DFT results

Ir in Fm-3m, solute In on the (111) surface, unreconstructed, with the B step (close-packed, with a triangular microfacet), on the vicinal (332) surface with terraces 12.5 Å wide, one In per 8.1 Å of step, with In as an adatom on the terrace, in an fcc hollow by GGA-PBEsol (remark: not checked against measurements; on a coarse k-mesh) => relative energy ΔE with respect to the preferred terrace adatom site 0.03 eV